Computed values

1. Mg8Rh4Sr3 in #225: r2SCAN meta-GGA D_calc 4.53 g/cm3, energy above the convex hull of competing phases 70 meV/atom, cohesive energy 3.00 eV atom⁻¹, DOS at E_F 0.37 per eV per atom